Calculated properties

crystal & symmetry & case & experimental value & functional & ionization energy [eV] \\
\hline
KAs$_4$O$_6$(N$_3$) & P6/mmm & (0001) surface plane, a half layer of K termination above 3 O, from the bulk band edges & - & DFT-r2SCAN & 4.94 \\
rubidium cadmium bromide Rb$_4$CdBr$_6$ & R$\bar{3}$c & (01$\bar{1}$2) surface plane, a half layer of Rb termination above Br, from the bulk band edges & - & r2SCAN+rVV10 & 4.85 \\
C9H4FeN2O4 & P21/c & (10-2) surface, ending in OH over H, from the bulk band edges & - & r2SCAN+rVV10 & 4.01 \\
RbInP$_2$O$_7$(100) surface & P2$_1$/c & O termination above O and PO, from the bulk band edges & - & DFT-HSE06 & 8.69 \\
zirconium sulfide ZrS$_3$ & Cmcm & (010) surface plane, 2 S termination above Zr, from the bulk band edges & - & DFT-HSE06 & 6.46 \\
In$_3$AsSe$_2$S(010) surface & Pmn2$_1$ & InAs termination above InS, from the bulk band edges & - & r2SCAN+rVV10 & 4.83 \\
BaAuSbTe$_3$(11$\bar{1}$) surface & P2$_1$/m & 2 Te termination above Au, from the bulk band edges & - & r2SCAN+rVV10 & 4.63 \\
ordered Mg$_{0.75}$Hg$_{0.25}$Se(100) surface & Pmn2$_1$ & Mg$_2$Se$_2$ termination above MgHgSe$_2$, from the bulk band edges & - & DFT-HSE06 & 6.52 \\
CuInSiTe4 & I-4 & (110) surface, ending in CuInTe2 over Te, from the bulk band edges & - & r2SCAN+rVV10 & 5.51 \\
Cu2MgSiTe4 & I-42m & (101)-oriented surface, a half-occupied layer of Mg termination above Te, from the bulk band edges & - & DFT-HSE06 & 5.49 \\
Ca$_3$Si$_8$P$_{14}$(010) surface & P2$_1$/c & Ca termination above P, from the bulk band edges & - & DFT-r2SCAN & 3.98 \\
Na14Mn2O9 & P-3 & (0001) surface, ending in 3 Na over 3 O, from the bulk band edges & - & DFT-HSE06 & 2.64 \\
barium chromium sulfide BaCr$_{10}$S$_{16}$ & P$\bar{1}$ & (010) surface plane, 2 S termination above 2 Cr, from the bulk band edges & - & DFT-r2SCAN & 6.77 \\
wurtzite AlN(10$\bar{1}$0) surface & P6$_3$mc & AlN termination above AlN, from the bulk band edges & AlN (P63mc): ionisation energy 9.5 eV (air-exposed epitaxial film, unchanged after sputter and anneal, synchrotron ARUPS) & DFT-HSE06 & 6.67 \\
antarcticite (CaCl$_2$·6H$_2$O) & - & (10$\bar{1}$1) surface plane, H termination above HO$_2$, from the bulk band edges & - & r2SCAN+rVV10 & 7.47 \\
CaMoSiO$_5$(100) surface & C2/c & O termination above O and CaMoSiO, from the bulk band edges & - & r2SCAN+U & 5.30 \\